First-principles data

[DFT-r2SCAN] Ge2Rh2Sm in P4/nmm, #129 (remark: 4f moments left out): total magnetic moment per atom = 0.0 μ_B/atom
[DFT-r2SCAN] AlZr3 in I4/mmm, #139, (001) slab: E_surf = 1.6 J/m^2
[DFT-r2SCAN] B12MgSi2 in C2/m, #12: bulk modulus = 173 GPa
[r²SCAN+rVV10] Bi4In3Rh3 in Im-3m, #229: E_f = -0.2 eV atom⁻¹